Computed values

- Al4CuPt3Ca2 (No. 115), neutral vacant aluminum site (Va_Al) (site 1 of 3), 30-atom cell, μi = μi(pure element): HSE06 (remark: doubtful: it includes the strain energy of another functional's geometry) formation energy 2.26 eV